A two-dimensional (2D) nanosheet of Mo2ReS5Te (No. 8) (1-layer) was studied in HSE06+D3(BJ), where its calculated electronic band gap equals 0.00 eV.
Within HSE06+D3, ScBiTe3 (No. 160) is found to have a calculated electronic band gap of 1.28 eV.
a (100)-oriented RbMgBi surface (No. 129) (t_film = 12.4 Å) was studied in GGA-PBEsol, where its calculated electronic band gap equals 0.34 eV.
The (001) surface of Ti3Cu2O (P4132) (8.3 Å film) was studied in GGA-PBEsol, where its calculated electronic band gap equals 0.00 eV.
Within GGA-PBEsol, a (010)-oriented strontium orthogermanate surface (No. 70) (t_film = 13.0 Å) is found to have a calculated electronic band gap of 2.70 eV.
TaV2Rh3Ni6 (No. 12) was studied in HSE, where its calculated electronic band gap equals 0.00 eV.
Within HSE, a (100)-oriented MgY2Cu2 surface (No. 127) (t_film = 3.8 Å) is found to have a calculated electronic band gap of 0.00 eV.
a (100)-oriented MgYAl4 surface (No. 71) (t_film = 11.2 Å) was studied in DFT-LDA, where its calculated electronic band gap equals 0.00 eV.